At the BSE on r2SCAN level, LaV$_3$O$_9$ (lanthanum vanadium oxide) in P2$_1$/m shows a linear dichroism at the O 1s absorption edge of 3.68 Mb and an energy of the first O K-edge peak below the conduction band minimum (BSE) of 2.8 eV.
According to r²SCAN, Sr2Cd15Sn2 in R-3m has a highest Γ-point phonon frequency without LO–TO splitting of 158 cm⁻¹, a minimum optical vibrational frequency of 30 cm⁻¹ and a frequency of Sr vibrating in phase with its periodic images of 92.6 cm⁻¹.
According to r²SCAN, Nb$_2$BN in Cmcm has a ρ(300 K) for 8 nm × 8 nm wire (r2SCAN, SOC-corrected where applicable) of 31.8 uOhm cm, an electron transport relaxation time τ$_{tr}$ at 300 K (Drude model, r2SCAN, incl. any SOC correction) of 8.8 fs, a r2SCAN Ziman electron-phonon resistivity at 77 K, SOC-corrected where applicable of 3.14 uOhm cm, a plasma frequency ω$_p$ (r²SCAN, with any spin-orbit correction) of 4.78 eV, a temperature coefficient of the phonon-limited resistivity at 300 K (r2SCAN, with any spin-orbit correction) of 0.397 % per K and a maximum-to-minimum directional resistivity ratio of 2.43.
At the HSE level, Hg2BeTe3 in Cmc21 shows a theoretical minimum direct band gap of 1.16 eV and a bandgap calculated with spin–orbit coupling (SOC) of 0.86 eV.